harmonic transition-state theory on rev-vdW-DF2 gives CH3OH* → CH3* + OH* on Rh(111) precovered with 11.9 F atoms/nm² (supercell area of 1.01 nm²) (remark: this method missed its lab check on clean surfaces' barriers) a 200 °C forward rate constant, log10(k/s⁻¹) of -17.3, a 300 °C forward rate constant, log10(k/s⁻¹) of -11.9, a 400 °C forward rate constant, log10(k/s⁻¹) of -8.1, a log10 kb (s⁻¹ per site, unit coverages) at 300 °C of -2.4 and a base-10 logarithm of the reaction probability per incident gas molecule at 300 °C, if not blocked by the layer of -17.0.

harmonic transition-state theory on rev-vdW-DF2 gives the HCOOH* → HCO* + OH* elementary step on ruthenium (0001) with 1.3 1,3-cyclohexadiene molecules per square nanometre (1.59 nm² cell, chd: 1,3-cyclohexadiene) (remark: this method missed its lab check on clean surfaces' barriers; the search may have missed a lower arrangement of the layer) a 200 °C forward rate constant, log10(k/s⁻¹) of 10.7, a 300 °C forward rate constant, log10(k/s⁻¹) of 11.0 and a 400 °C forward rate constant, log10(k/s⁻¹) of 11.2.

harmonic transition-state theory on r²SCAN+rVV10//rev-vdW-DF2 gives the reaction TiCpCl3* → TiCpCl2* + Cl* on Al-terminated Al3Ti(110) precovered with 5.0 C2H5 per nm² (1.4 nm² cell) (remark: the same calculation in rev-vdW-DF2 missed its lab check on clean surfaces' barriers; the program warned about an electronic state; the layer rearranges into a higher form than its reference, and a lower one may exist; may be too fast, as any rise to the separated fragments isn't counted) a 200 °C forward rate constant, log10(k/s⁻¹) of 7.7, a 300 °C forward rate constant, log10(k/s⁻¹) of 8.6, a 400 °C forward rate constant, log10(k/s⁻¹) of 9.2 and a base-10 logarithm of the reaction probability per incident gas molecule at 300 °C, if not blocked by the layer of -4.7.

harmonic transition-state theory on r²SCAN+rVV10//rev-vdW-DF2 gives the reaction Ti(N(CH3)2)3(Cp)* + H* → Ti(N(CH3)2)2(Cp)* + HN(CH3)2* on Si-terminated C54-TiSi2(111) precovered with 13.2 H per nm² (supercell area of 1.82 nm²) (remark: the same calculation in rev-vdW-DF2 missed its lab check on clean surfaces' barriers; the surface itself rearranges; the layer rearranges into a lower form than its reference; the layer has a lower arrangement that the search missed; the barrier may be too high, as the path starts above the reactants' lowest state; the layer rearranges into a higher form than its reference, and a lower one may exist; the search may have missed a lower arrangement of the layer; may include a further rebuilding of the surface; the barrier may be too low, as DFT didn't follow the whole path; a lower path may have been missed; DFT didn't follow the whole path; may be too fast, as any rise to the separated fragments isn't counted) a log10 of the forward rate constant in s⁻¹ at 200 °C, per site at unit coverages of -24.1, a log10 of the forward rate constant in s⁻¹ at 300 °C, per site at unit coverages of -18.0 and a log10 of the forward rate constant in s⁻¹ at 400 °C, per site at unit coverages of -13.7.

harmonic transition-state theory on r²SCAN+rVV10//rev-vdW-DF2 predicts that the reaction HfH(cyclo[CCHCHCHCH])(Cp)* → HfH(Cp)* + cyclo[CCHCHCHCH]* on Hf/N-terminated HfN(100) (remark: the same calculation in rev-vdW-DF2 missed its lab check on barriers; the saddle has no imaginary mode on a rigid slab) has a 200 °C forward rate constant, log10(k/s⁻¹) of -1.6, a 300 °C forward rate constant, log10(k/s⁻¹) of 1.0, a 400 °C forward rate constant, log10(k/s⁻¹) of 2.8 and a log10 kb (s⁻¹ per site, unit coverages) at 300 °C of 8.0.

harmonic transition-state theory on optB88-vdW//rev-vdW-DF2 gives the reaction Al(iPr-amd)I2* → Al(iPr-amd)I* + I* on Al/Cu-terminated η2-CuAl(001) (axes b < c < a) (iPr-amd: N,N'-diisopropylacetamidinate) (remark: the same calculation in rev-vdW-DF2 missed its lab check on barriers; no saddle, as the path falls straight to the products) a 200 °C forward rate constant, log10(k/s⁻¹) of 12.4, a 300 °C forward rate constant, log10(k/s⁻¹) of 12.4, a 400 °C forward rate constant, log10(k/s⁻¹) of 12.4, a log10 kb (s⁻¹ per site, unit coverages) at 300 °C of 8.6 and a log10 of the probability of reaction per surface impingement from the gas at 300 °C of 0.0.

harmonic transition-state theory on RPBE//rev-vdW-DF2 gives the reaction Co(Me-amd)2* → Co(CH3NC(CH3)NCH2)(Me-amd)* + H* on Co/Si-terminated CoSi2(110) (Me-amd: N,N'-dimethylacetamidinate) a 200 °C forward rate constant, log10(k/s⁻¹) of 3.1, a 300 °C forward rate constant, log10(k/s⁻¹) of 4.8, a 400 °C forward rate constant, log10(k/s⁻¹) of 6.1, a log10 kb (s⁻¹ per site, unit coverages) at 300 °C of 1.0 and a log10 of the probability of reaction per surface impingement from the gas at 300 °C of -16.1.

harmonic transition-state theory on RPBE//rev-vdW-DF2 predicts that the reaction SiH3N(CH3)2* → SiH2N(CH3)2* + H* on Si-terminated tetragonal WSi2(112) precovered with 14.5 F per nm² (1.24 nm² cell) (remark: the surface itself rearranges; the layer rearranges into a higher form than its reference, and a lower one may exist; the layer has a lower arrangement that the search missed; may include a further rebuilding of the surface; may be too fast, as any rise to the separated fragments isn't counted; the reactant is unbound in this method, so this means little) has a 200 °C forward rate constant, log10(k/s⁻¹) of 0.8, a 300 °C forward rate constant, log10(k/s⁻¹) of 2.9 and a 400 °C forward rate constant, log10(k/s⁻¹) of 4.4.

harmonic transition-state theory on optB88-vdW//rev-vdW-DF2 gives SiH3N(CH3)2* dissociation into SiH2N(CH3)2* and H* on Si-terminated NbSi2(10-12) with 16.3 preadsorbed F atoms per nm² (supercell area of 1.53 nm²) (remark: the same calculation in rev-vdW-DF2 missed its lab check on clean surfaces' barriers; the surface itself rearranges; it may split as it lands; the layer has a lower arrangement that the search missed; the layer rearranges into a higher form than its reference, and a lower one may exist; may include a further rebuilding of the surface; may be too fast, as any rise to the separated fragments isn't counted) a 200 °C forward rate constant, log10(k/s⁻¹) of 0.8, a 300 °C forward rate constant, log10(k/s⁻¹) of 2.7 and a 400 °C forward rate constant, log10(k/s⁻¹) of 4.1.

harmonic transition-state theory on r²SCAN+rVV10//rev-vdW-DF2 predicts that *CH2CHCHCH2 + *O → *CH2CHCHCH + *OH on Ir(100) (remark: the same calculation in rev-vdW-DF2 missed its lab check on barriers) has a log10 of the forward rate constant in s⁻¹ at 200 °C, per site at unit coverages of 4.7, a log10 of the forward rate constant in s⁻¹ at 300 °C, per site at unit coverages of 6.0, a log10 of the forward rate constant in s⁻¹ at 400 °C, per site at unit coverages of 7.0 and a log10 kb (s⁻¹ per site, unit coverages) at 300 °C of 2.7.

harmonic transition-state theory on optB88-vdW//rev-vdW-DF2 gives *CH3CCH → *CH3CC + *H on the Al/Ru-terminated RuAl(110) facet (remark: the same calculation in rev-vdW-DF2 missed its lab check on barriers) a 200 °C forward rate constant, log10(k/s⁻¹) of 4.2, a 300 °C forward rate constant, log10(k/s⁻¹) of 6.0, a 400 °C forward rate constant, log10(k/s⁻¹) of 7.4, a log10 kb (s⁻¹ per site, unit coverages) at 300 °C of 7.3 and a log10 of the probability of reaction per surface impingement from the gas at 300 °C of 0.0.

harmonic transition-state theory on r²SCAN+rVV10//rev-vdW-DF2 gives the reaction Al(CH3CH(CH2)CH3)3I* → Al(CH3CH(CH2)CH3)2I* + CH3CH(CH2)CH3* on Al/Cu-terminated θ-CuAl2(101) (remark: the same calculation in rev-vdW-DF2 missed its lab check on barriers; an earlier saddle may be higher; only an estimate, as no saddle converged) a 200 °C forward rate constant, log10(k/s⁻¹) of 9.5, a 300 °C forward rate constant, log10(k/s⁻¹) of 10.0, a 400 °C forward rate constant, log10(k/s⁻¹) of 10.4 and a log10 kb (s⁻¹ per site, unit coverages) at 300 °C of 2.7.

harmonic transition-state theory on r²SCAN+rVV10//rev-vdW-DF2 gives the reaction CoCp2* → Co(cyclo[CCHCHCHCH])(Cp)* + H* on Co/Si-terminated CoSi(100) precovered with 2.6 N(CH3)2 per nm² (supercell area of 1.56 nm²) (remark: the same calculation in rev-vdW-DF2 missed its lab check on clean surfaces' barriers; the energy of spin polarization is rev-vdW-DF2's; the slab's lower magnetic state isn't used; may be too fast, as any rise to the separated fragments isn't counted) a 200 °C forward rate constant, log10(k/s⁻¹) of 11.0, a 300 °C forward rate constant, log10(k/s⁻¹) of 11.3 and a 400 °C forward rate constant, log10(k/s⁻¹) of 11.5.

harmonic transition-state theory on RPBE//rev-vdW-DF2 predicts that the reaction Zr(CH3CH(CH2)CH3)Br3* + H* → ZrBr3* + CH3CH(CH3)CH3* on Al-terminated D023-ZrAl3(110) has a log10 of the forward rate constant in s⁻¹ at 200 °C, per site at unit coverages of 7.3, a log10 of the forward rate constant in s⁻¹ at 300 °C, per site at unit coverages of 8.4, a log10 of the forward rate constant in s⁻¹ at 400 °C, per site at unit coverages of 9.1 and a log10 kb (s⁻¹ per site, unit coverages) at 300 °C of 3.7.

harmonic transition-state theory on optB88-vdW//rev-vdW-DF2 gives the reaction CH4* → CH3* + H* on Mo/Si-terminated tetragonal MoSi2(110) (remark: the same calculation in rev-vdW-DF2 missed its lab check on barriers) a 200 °C forward rate constant, log10(k/s⁻¹) of 2.6, a 300 °C forward rate constant, log10(k/s⁻¹) of 4.2, a 400 °C forward rate constant, log10(k/s⁻¹) of 5.4, a log10 kb (s⁻¹ per site, unit coverages) at 300 °C of 8.7 and a log10 of the probability of reaction per surface impingement from the gas at 300 °C of -7.3.

harmonic transition-state theory on optB88-vdW//rev-vdW-DF2 predicts that the reaction TaF5* → TaF4* + F* on Si-terminated TaSi2(10-12) precovered with 6.5 CH3 per nm² (supercell area of 1.53 nm²) (remark: the same calculation in rev-vdW-DF2 missed its lab check on clean surfaces' barriers; the surface itself rearranges; the layer rearranges into a higher form than its reference, and a lower one may exist; getting through the layer probably has a higher barrier; may be too fast, as any rise to the separated fragments isn't counted) has a 200 °C forward rate constant, log10(k/s⁻¹) of 5.0, a 300 °C forward rate constant, log10(k/s⁻¹) of 6.1, a 400 °C forward rate constant, log10(k/s⁻¹) of 6.9 and a base-10 logarithm of the reaction probability per incident gas molecule at 300 °C, if not blocked by the layer of -5.4.

harmonic transition-state theory on rev-vdW-DF2 gives the bond-breaking step MoO2Br2* → MoOBr2* + oxygen adatom on molybdenum (110) with a preadsorbed C2H5 density of 3.6 nm⁻² (supercell area of 1.12 nm²) (remark: this method missed its lab check on clean surfaces' barriers; the layer rearranges into a higher form than its reference, and a lower one may exist; may be too fast, as any rise to the separated fragments isn't counted) a 200 °C forward rate constant, log10(k/s⁻¹) of 11.3, a 300 °C forward rate constant, log10(k/s⁻¹) of 11.5, a 400 °C forward rate constant, log10(k/s⁻¹) of 11.7 and a base-10 logarithm of the reaction probability per incident gas molecule at 300 °C, if not blocked by the layer of 0.0.

harmonic transition-state theory on RPBE//rev-vdW-DF2 gives the reaction Ni(CH2CHCH2)(Cp)* → Ni(cyclo[CCHCHCHCH])(CH2CHCH2)* + H* on Ni/Si-terminated NiSi(111) precovered with 1.7 CH2CHCH2 per nm² (supercell area of 1.16 nm²) (remark: the barrier may be far too high, as the path may not begin at the reactant's lowest pose; may be too fast, as any rise to the separated fragments isn't counted) a 200 °C forward rate constant, log10(k/s⁻¹) of 3.0, a 300 °C forward rate constant, log10(k/s⁻¹) of 4.7, a 400 °C forward rate constant, log10(k/s⁻¹) of 5.9 and a base-10 logarithm of the reaction probability per incident gas molecule at 300 °C, if not blocked by the layer of -11.2.

harmonic transition-state theory on optB88-vdW//rev-vdW-DF2 predicts that the reaction Ni(CH2CHCH2)(Cp)* + H* → Ni(CH2CHCH2)* + CpH* on Al-terminated Ni2Al3(10-11) (remark: the same calculation in rev-vdW-DF2 missed its lab check on barriers; the path may rise further; only an estimate, as no saddle converged) has a log10 of the forward rate constant in s⁻¹ at 200 °C, per site at unit coverages of 7.6, a log10 of the forward rate constant in s⁻¹ at 300 °C, per site at unit coverages of 8.3, a log10 of the forward rate constant in s⁻¹ at 400 °C, per site at unit coverages of 8.8 and a log10 kb (s⁻¹ per site, unit coverages) at 300 °C of -13.3.

harmonic transition-state theory on r²SCAN+rVV10//rev-vdW-DF2 gives the reaction Ta(CH3O)5* + H* → Ta(CH3O)4* + CH3OH* on N-terminated ε-TaN(10-11) (remark: the same calculation in rev-vdW-DF2 missed its lab check on barriers; the saddle is only one stage's, and another may be higher; DFT didn't follow the whole path) a log10 of the forward rate constant in s⁻¹ at 200 °C, per site at unit coverages of -11.2, a log10 of the forward rate constant in s⁻¹ at 300 °C, per site at unit coverages of -6.8, a log10 of the forward rate constant in s⁻¹ at 400 °C, per site at unit coverages of -3.7 and a log10 kb (s⁻¹ per site, unit coverages) at 300 °C of -2.3.

harmonic transition-state theory on rev-vdW-DF2 gives the transfer of SiI from adsorbed cyclo[CH(SiI)CHCHCHCH] to the Si-terminated HfSi(210) surface (axes b < c < a) to leave adsorbed cyclopentadienyl (remark: this method missed its lab check on barriers; the saddle has no imaginary mode on a rigid slab) a 200 °C forward rate constant, log10(k/s⁻¹) of 7.0, a 300 °C forward rate constant, log10(k/s⁻¹) of 7.9, a 400 °C forward rate constant, log10(k/s⁻¹) of 8.5 and a log10 kb (s⁻¹ per site, unit coverages) at 300 °C of 5.5.

harmonic transition-state theory on r²SCAN+rVV10//rev-vdW-DF2 predicts that the reaction cyclo[C(CH3)(SiH2)CHCHCHCH]* → cyclo[C(CH3)(SiH)CHCHCHCH]* + H* on Si-terminated ZrSi2(021) (axes c < a < b) (remark: the same calculation in rev-vdW-DF2 missed its lab check on barriers; the barrier may be too low, as DFT didn't follow the whole path) has a 200 °C forward rate constant, log10(k/s⁻¹) of 7.3, a 300 °C forward rate constant, log10(k/s⁻¹) of 8.6, a 400 °C forward rate constant, log10(k/s⁻¹) of 9.5 and a log10 kb (s⁻¹ per site, unit coverages) at 300 °C of 5.9.

harmonic transition-state theory on optB88-vdW//rev-vdW-DF2 gives the reaction SiCl* → Cl* + Si* on Ni-terminated δ-Ni2Si(100) (axes b < a < c) precovered with 15.3 Si per nm² (supercell area of 1.05 nm²) (remark: the same calculation in rev-vdW-DF2 missed its lab check on clean surfaces' barriers; the surface itself rearranges; the barrier may be too high, as the path starts above the reactants' lowest state) a 200 °C forward rate constant, log10(k/s⁻¹) of 3.4, a 300 °C forward rate constant, log10(k/s⁻¹) of 5.1 and a 400 °C forward rate constant, log10(k/s⁻¹) of 6.3.

harmonic transition-state theory on rev-vdW-DF2 predicts that c-[CCH(O)CHCHCH]* + O* → c-[C(O)CCHCHCH]* + OH* on Cu(111) (remark: this method missed its lab check on barriers) has a log10 of the forward rate constant in s⁻¹ at 200 °C, per site at unit coverages of 8.4, a log10 of the forward rate constant in s⁻¹ at 300 °C, per site at unit coverages of 9.3, a log10 of the forward rate constant in s⁻¹ at 400 °C, per site at unit coverages of 9.9 and a log10 kb (s⁻¹ per site, unit coverages) at 300 °C of 1.5.